Computed values

Formula	Symmetry	Functional	Closest Mn–F contact distance [angstrom]	Closest Ag–F contact distance [angstrom]
Ag6MnF12	R-3	r2SCAN	1.82	2.17